Simulation summary

| Formula | System | Theory | Remark | qB(reacting O, TS) from Bader charge analysis [e] | qB(reacting H, TS) from Bader charge analysis [e] | qB(reacting Si, TS) from Bader charge analysis [e] | qB(reacting Cl, TS) from Bader charge analysis [e] |
|---|---|---|---|---|---|---|---|
| methylated amorphous SiO2 (a model of SiOCH), with 2.8 Si-CH3 and 1.4 OH per nm² | reaction O-H* + Si2Cl6 → O-Si(SiCl3)Cl2* + HCl at a full inhibitor layer of (dimethylamino)trimethylsilane (bound by SiMe3(NMe2) + H* → SiC3H9* + C2H7N; 0.7 per nm²), 1.45 nm² cell | r2SCAN+rVV10 | one patch of a glass that a learned potential made; the slab may have a lower form | -1.57 | 0.63 | 2.21 | -0.67 |